formula & symmetry & system & method & lattice constant a [Å] & lattice constant b [Å] & lattice constant c [Å] & mean distance from the doped site to its 10 nearest neighbours [Å] & change in volume per atom [%] \\
\hline
Ga4 Pd4 Y3 & #12 & Pb substituting for Ga ($\mathrm{Pb_{Ga}}$), 1 in every 12 substituted & r2SCAN & 8.234 & 14.30 & 4.181 & 2.983 & 1.934 \\